| formula | case | functional | remark | E_seg relative to a substitutional site in bulk NiAl (negative if bound) [eV] |
|---|---|---|---|---|
| Zn substituting for Ni at the Σ5 (310)[001] symmetric tilt grain boundary in NiAl with the CsCl structure | substituting on the most compressed Ni site, one solute atom per 0.78 nm² | r2SCAN | not checked against measurements | 0.01 |